r²SCAN run on ZnZr2Se4 in Fd-3m finished: volume-normalised absorption cross-section of a small spherical particle in water over 400–700 nm = 10 μm²/μm³, volume-normalised absorption cross-section of a small spherical particle in water over 700–1350 nm = 20 μm²/μm³
r²SCAN run on tetragonal FeAuAl2 in P4/mmm, tetragonal finished: volume-normalised absorption cross-section of a small spherical particle in water over 400–700 nm = 16 μm²/μm³, volume-normalised absorption cross-section of a small spherical particle in water over 700–1350 nm = 5.0 μm²/μm³
r²SCAN run on orthorhombic Mg6Ni2Ag in Immm, orthorhombic finished: volume-normalised absorption cross-section of a small spherical particle in water over 400–700 nm = 13 μm²/μm³, volume-normalised absorption cross-section of a small spherical particle in water over 700–1350 nm = 3.9 μm²/μm³
r²SCAN run on Ti3Ru4Al in I4/mmm finished: volume-normalised absorption cross-section of a small spherical particle in water over 400–700 nm = 6.4 μm²/μm³, volume-normalised absorption cross-section of a small spherical particle in water over 700–1350 nm = 3.0 μm²/μm³
r²SCAN run on tetragonal Nb5GaAs2 in I4/mcm, tetragonal finished: volume-normalised absorption cross-section of a small spherical particle in water over 400–700 nm = 12 μm²/μm³, volume-normalised absorption cross-section of a small spherical particle in water over 700–1350 nm = 3.9 μm²/μm³
r²SCAN run on tetragonal Mg2TiSn in P4/mmm, tetragonal finished: volume-normalised absorption cross-section of a small spherical particle in water over 400–700 nm = 12 μm²/μm³, volume-normalised absorption cross-section of a small spherical particle in water over 700–1350 nm = 3.5 μm²/μm³
r²SCAN run on Sc6PdC4 in Cmcm finished: volume-normalised absorption cross-section of a small spherical particle in water over 400–700 nm = 17 μm²/μm³, volume-normalised absorption cross-section of a small spherical particle in water over 700–1350 nm = 5.1 μm²/μm³
r²SCAN run on MgZr5In6 in C2/m finished: volume-normalised absorption cross-section of a small spherical particle in water over 400–700 nm = 13 μm²/μm³, volume-normalised absorption cross-section of a small spherical particle in water over 700–1350 nm = 5.7 μm²/μm³
r²SCAN run on cubic La4PtIn12 in Im-3m, cubic finished: volume-normalised absorption cross-section of a small spherical particle in water over 400–700 nm = 17 μm²/μm³, volume-normalised absorption cross-section of a small spherical particle in water over 700–1350 nm = 3.8 μm²/μm³
r²SCAN run on Mg2Zn3 in Fdd2 finished: volume-normalised absorption cross-section of a small spherical particle in water over 400–700 nm = 6.8 μm²/μm³, volume-normalised absorption cross-section of a small spherical particle in water over 700–1350 nm = 1.4 μm²/μm³
r²SCAN run on tetragonal Ca5Ge3 in I4/mcm, tetragonal finished: volume-normalised absorption cross-section of a small spherical particle in water over 400–700 nm = 12 μm²/μm³, volume-normalised absorption cross-section of a small spherical particle in water over 700–1350 nm = 2.8 μm²/μm³
r²SCAN run on cubic BaRhIn in P213, cubic finished: volume-normalised absorption cross-section of a small spherical particle in water over 400–700 nm = 24 μm²/μm³, volume-normalised absorption cross-section of a small spherical particle in water over 700–1350 nm = 6.7 μm²/μm³